Computed values

We ran PBEsol on tetragonal sodium iron antimonide (NaFe2Sb2) [I4/mmm, no. 139] (+1.6% uniaxial strain along [100]) and found that its atomic volume is 21 A^3/atom.